First-principles data

[r2SCAN meta-GGA] Ti2Mn4Ga3 [C2/m]: orbital-resolved DOS at EF for Ti 3d (eV⁻¹ per Ti atom) = 0.28, orbital-resolved DOS at EF for Mn 3d (eV⁻¹ per Mn atom) = 0.23, orbital-resolved DOS at EF for Ga 4s (eV⁻¹ per Ga atom) = 0.017, orbital-resolved DOS at EF for Ga 4p (eV⁻¹ per Ga atom) = 0.13
[r2SCAN meta-GGA] Ca2Cu3ZnAl4 [P-4m2]: orbital-resolved DOS at EF for Ca 3d (eV⁻¹ per Ca atom) = 0.46, orbital-resolved DOS at EF for Cu 3d (eV⁻¹ per Cu atom) = 0.096, orbital-resolved DOS at EF for Zn 3d (eV⁻¹ per Zn atom) = 0.015, orbital-resolved DOS at EF for Al 3p (eV⁻¹ per Al atom) = 0.55
[r2SCAN meta-GGA] Pd12AuIn3 [P4/mmm]: orbital-resolved DOS at EF for Pd 4d (eV⁻¹ per Pd atom) = 0.76, orbital-resolved DOS at EF for Au 5d (eV⁻¹ per Au atom) = 0.12, orbital-resolved DOS at EF for In 5s (eV⁻¹ per In atom) = 0.14, orbital-resolved DOS at EF for In 5p (eV⁻¹ per In atom) = 0.13
[r2SCAN meta-GGA] Zr3Mn2Pd [P4/mmm]: orbital-resolved DOS at EF for Zr 4d (eV⁻¹ per Zr atom) = 0.79, orbital-resolved DOS at EF for Mn 3d (eV⁻¹ per Mn atom) = 0.50, orbital-resolved DOS at EF for Pd 4d (eV⁻¹ per Pd atom) = 0.19
[r2SCAN meta-GGA] MgNi2Al2 [P4/mbm]: orbital-resolved DOS at EF for Ni 3d (eV⁻¹ per Ni atom) = 0.35, orbital-resolved DOS at EF for Al 3p (eV⁻¹ per Al atom) = 0.26
[r2SCAN meta-GGA] LaIn2Ga2 [I4/mmm]: orbital-resolved DOS at EF for La 5d (eV⁻¹ per La atom) = 0.58, orbital-resolved DOS at EF for La 4f (eV⁻¹ per La atom) = 0.17, orbital-resolved DOS at EF for In 5s (eV⁻¹ per In atom) = 0.087, orbital-resolved DOS at EF for In 5p (eV⁻¹ per In atom) = 0.16, orbital-resolved DOS at EF for Ga 4s (eV⁻¹ per Ga atom) = 0.12, orbital-resolved DOS at EF for Ga 4p (eV⁻¹ per Ga atom) = 0.23
[r2SCAN meta-GGA] Zr6AlC4 [Cmcm]: orbital-resolved DOS at EF for Zr 4d (eV⁻¹ per Zr atom) = 0.56, orbital-resolved DOS at EF for Al 3p (eV⁻¹ per Al atom) = 0.22, orbital-resolved DOS at EF for C 2p (eV⁻¹ per C atom) = 0.097
[r2SCAN meta-GGA] Sc2RuAl [Fm-3m]: orbital-resolved DOS at EF for Sc 3d (eV⁻¹ per Sc atom) = 0.48, orbital-resolved DOS at EF for Ru 4d (eV⁻¹ per Ru atom) = 0.52, orbital-resolved DOS at EF for Al 3p (eV⁻¹ per Al atom) = 0.32
[r2SCAN meta-GGA] Cu3Ag [Imma]: orbital-resolved DOS at EF for Cu 3d (eV⁻¹ per Cu atom) = 0.091, orbital-resolved DOS at EF for Ag 4d (eV⁻¹ per Ag atom) = 0.049
[r2SCAN meta-GGA] Mg2ZrZn [Pmma]: orbital-resolved DOS at EF for Zr 4d (eV⁻¹ per Zr atom) = 0.93, orbital-resolved DOS at EF for Zn 3d (eV⁻¹ per Zn atom) = 0.012
[r2SCAN meta-GGA] YScZn2 [P4/mmm]: orbital-resolved DOS at EF for Y 4d (eV⁻¹ per Y atom) = 1.32, orbital-resolved DOS at EF for Sc 3d (eV⁻¹ per Sc atom) = 1.24, orbital-resolved DOS at EF for Zn 3d (eV⁻¹ per Zn atom) = 0.022
[r2SCAN meta-GGA] MoRh4Zn3 [P4/mmm]: orbital-resolved DOS at EF for Mo 4d (eV⁻¹ per Mo atom) = 1.09, orbital-resolved DOS at EF for Rh 4d (eV⁻¹ per Rh atom) = 0.34, orbital-resolved DOS at EF for Zn 3d (eV⁻¹ per Zn atom) = 0.008